formula  symmetry  method  result
Al2Sc5Sn  I4/mcm  DFT (r2SCAN)  B0 72 GPa
O6Si2V  C2/c  hybrid DFT (HSE06)  theoretical Eg 2.63 eV
O8Pd6Y  Fm-3m  DFT (r2SCAN)  L* value 62; a* value 3; CIE b* 1; chroma in the CIE L*a*b* colour space 3
K2Ag4S3  C2/m  DFT (r2SCAN)  stiffness coefficient c46 -1.0 GPa
AuHf2Zn6  P-3m1  DFT (r2SCAN)  reflectivity for light of wavelength 450 nm 49 %; reflectivity for light of wavelength 550 nm 55 %; reflectivity for light of wavelength 633 nm 56 %; reflectivity for light of wavelength 650 nm 56 %
Pt2ScY  Amm2  DFT (r2SCAN)  dip position in the reflection spectrum 700 nm; reflectance R(λ_dip) 44 %
RhSbY  Pnma  DFT (r2SCAN)  EFG Vzz (Y) 1.23 ×10²¹ V/m²; asymmetry parameter of the electric field gradient at Y 0.98; EFG Vzz (Rh) 4.26 ×10²¹ V/m²; asymmetry parameter of the electric field gradient at Rh 0.53; EFG Vzz (Sb) 7.93 ×10²¹ V/m²; asymmetry parameter of the electric field gradient at Sb 0.18
Br6CuHg2Li  P1  r2SCAN+rVV10  minimum Cu–Br interatomic distance 2.41 Å; minimum Hg–Br interatomic distance 2.64 Å; minimum Li–Br interatomic distance 2.67 Å